[r2SCAN+D4] (010) orthorhombic Bi2O3 surface (space group Pbcn), film thickness 5.2 Å: electron affinity (EA) = 1.84 eV
[r²SCAN] GdPt2In, (10-10) film, about 8 Å thick: work function φ = 3.83 eV
[BEEF-vdW] (110) monoclinic Al4NiSc surface (space group P2_1/m), film thickness 11.4 Å: work function φ = 4.26 eV
[r²SCAN] monoclinic V2HfO6 (space group C2/m): heat of formation = -2.96 eV atom⁻¹
[PBEsol+DMFT] (110) cubic Mn2As surface (space group F-43m), film thickness 9.7 Å: largest long-lived d-shell local moment in the paramagnetic state = 3.224 Bohr magnetons, largest instantaneous d-shell moment m_inst = 3.462 Bohr magnetons
[r²SCAN] tetragonal CuPdSrGe2 (space group I-4m2), In_Ge, 1-in-10 replacement: a-axis length = 4.377 Å, lattice parameter c = 10.26 Å, average distance from the impurity site to the 5 nearest atoms = 2.755 Å, per-atom volume change ΔV/V0 = 2.297 %
[r²SCAN] orthorhombic ordered Cd0.4Zn0.6S0.6Se0.4 (space group Imm2): heat of formation = -0.86 eV atom⁻¹
[HSE] TiZrHfS6, Cl_S (next to 2 Hf and 1 Zr) in a sheet, 5.56% Cl doping (remark: doubtful: the k-mesh, or the interpolation on it, may be too coarse): ionization energy = 6.57 eV
[HSE] Cs3RbPd2H4 (space group Amm2): calculated band-gap energy = 1.78 eV
[HSE] (001) monoclinic CsTeSe3 surface (space group P2_1/c), film thickness 13.1 Å: ionization energy = 4.17 eV
[GGA-PBEsol] Fe3Co5 (space group P3m1), (11-20) surface, 3.7 Å film: work function φ = 4.29 eV
[WC] LaZn2As2, (10-11) film, about 10 Å thick (on the ordered crystal's own axes), with Ga for the outermost Zn: work function φ = 3.54 eV
[rigid-ion Morse (force field)] monoclinic Zr3Ca2O8 (space group C2/m): lowest q = 0 optical phonon frequency ν_opt (minus sign if imaginary) = 137.0 cm⁻¹
[HSE] (11-20) trigonal Ca3N2 surface (space group P-3m1), film thickness 7.7 Å: calculated band-gap energy = 1.29 eV; vs experiment: bulk Ca3N2 (α, anti-bixbyite, Ia-3): band gap = 1.55 eV
[r²SCAN] (110) cubic WVNbTa surface (space group F-43m), film thickness 6.7 Å: ⟨dNN⟩ = 2.718 Å, slab thickness between the outermost nuclei = 4.482 Å, minimum distance between any two atoms = 2.689 Å
[GGA-PBEsol] PbSn2S2Se (space group P21), neutral Se-on-S antisite, 24-atom cell, from the pure elements: formation enthalpy = 0.01 eV
[HSE] Y2Sb, film with its surfaces parallel to the (001) planes, ca. 8 Å thick: calculated band-gap energy = 0.00 eV
[LDA] BiO2 (space group P-1), Ir substituting for Bi (6-fold site), 1 in 12: net spin magnetisation per cell = 1.981 Bohr magnetons, maximum site-projected spin moment = 0.939 Bohr magnetons
[GGA-PBEsol] orthorhombic In5Ag8Ni (space group Amm2): density of states within about 0.4 eV of the Fermi energy = 0.333 states/eV per atom, polycrystalline shear modulus in the Voigt-Reuss-Hill approximation = 25.15 GPa, Young's modulus (Voigt–Reuss–Hill average) = 69.49 GPa, Poisson's ratio (Voigt–Reuss–Hill average) = 0.381
[HSE] monoclinic InSc5YN7 (space group Cm), S_N (site 3 of 7), 1-in-28 replacement: substitutional energy = 0.93 eV
[GGA-PBEsol] monoclinic GaIn5As2Sb4 (space group Pm), neutral Sb_i, cell size N_atoms = 24: greatest distance moved by any host atom = 2.787 Å
[GGA-PBEsol] sphalerite ZnTe, Pt_Zn, 1-in-16 replacement (remark: doubtful): net spin magnetisation per cell = 0.187 Bohr magnetons, maximum site-projected spin moment = 0.049 Bohr magnetons
[r²SCAN] (101) tetragonal Ir4Ti4Zr5 surface (space group I4/m), film thickness 11.9 Å: surface formation energy = 2.02 J/m2
[LDA+U] (001) orthorhombic CrInO3 surface (space group Pnma), film thickness 7.7 Å (remark: not the ground state): net spin moment = 0.60 μ_B/atom